Simulation summary

Compound  Space group  Theory  Lattice constant a [Å]  Β of the conventional cell [°]
Hg  C2/m  DFT-PBE  6.187  104.2